compound	symmetry	functional	result
HoCu3I6	Pmn2_1, No. 31	r2SCAN	density 5.42 g/cm³; energy above competing phases 28 meV/atom
ZrSn2S6	C2/m, No. 12	PBEsol, on the structure from r2SCAN	electronic permittivity in PBEsol 7.96
Nb3AuB4	P-6m2, No. 187	PBEsol	logarithmic mean energy of the phonons that couple 21.5 meV; London penetration depth without defects 51 nm; coherence length without defects 109 nm; spread of the superconducting gap over the Fermi surface 55 %; product of λ and the phonons' mean square energy 847 meV²
lithium monoboride	R-3m, No. 166	r2SCAN	resistivity at 300 K 22.7 μΩ cm